Calculated properties

When He diffusing interstitially in titanium monosilicide (Pnma) (at the highest saddle for diffusion along [010], He next to 2 Ti and 2 Si) is calculated with r²SCAN, the nearest He–Ti separation is 1.77 Å, the nearest He–Si separation is 2.19 Å, the d(He–nearest ideal Ti site) is 1.60 Å and the helium hopping distance is 1.81 Å.